{"formula": "RbNaCdTe2", "sg": "Cmc21", "xc": "r2SCAN+rVV10", "formation energy [eV per atom]": -1.0}
{"formula": "Ni2PtGa", "sg": "P4/mmm", "xc": "r2SCAN", "shear modulus [GPa]": 92, "Young's modulus [GPa]": 240}
{"formula": "Pd3Al4Ge", "sg": "R3m", "xc": "r2SCAN", "shear modulus [GPa]": 49, "Young's modulus [GPa]": 131}
{"formula": "HgBe4Te5", "sg": "I-4m2", "case": "interstitial H", "xc": "r2SCAN+rVV10, against HSE06's band edges", "defect's donor level, below the conduction-band bottom [eV]": 1.25, "defect's acceptor level, above the valence-band top [eV]": 0.66, "defect's deepest level, from the nearer band edge [eV]": 0.66, "formation energy of interstitial H⁺ at the valence-band top [eV]": 1.34}
{"formula": "NaLi2VO4", "sg": "I-42m", "xc": "r2SCAN+U", "volume [Å³ per atom]": 11}
{"formula": "K6MgSi8", "sg": "Pa-3", "xc": "derived from HSE06, and from the study of doping limits (r2SCAN, against HSE06's band edges)", "span between the two doping limits [eV]": 0.69}
{"formula": "RbSrSb", "sg": "P4/nmm", "xc": "r2SCAN+rVV10", "density [g/cm³]": 3.63, "energy above competing phases [meV/atom]": 29, "cohesive energy [eV/atom]": 2.81}
{"formula": "K6LiAl3Ge2O12", "sg": "P1", "xc": "HSE06", "computed band gap [eV]": 4.9}